Simulation summary

crystal & symmetry & case & method & result \\
\hline
Au2AgSn & P4/mmm & Pd substituting for Ag, 1 in 8 & AM05 & electronic density of states near the Fermi level (within about 0.4 eV) 0.306 states/eV per atom \\
tetragonal Hf2AgCu & P4mm & - & r2SCAN meta-GGA & electronic density of states near the Fermi level (within about 0.4 eV) 0.490 states/eV per atom \\
tetragonal SrPd2ZnGa & I-4m2 & - & OFR2 & electronic density of states near the Fermi level (within about 0.4 eV) 0.439 states/eV per atom \\
trigonal W3VS7Te & P3m1 & neutral sulfur monovacancy (site 4 of 7), simulation box of 36 atoms & MS0 & electronic density of states near the Fermi level (within about 0.4 eV) 0.135 states/eV per atom; spin polarisation in the vicinity of the Fermi level -38.69 %; net magnetic moment of the simulation cell (spin only) 2.785 μ_B; maximum site-projected spin moment 0.880 μ_B \\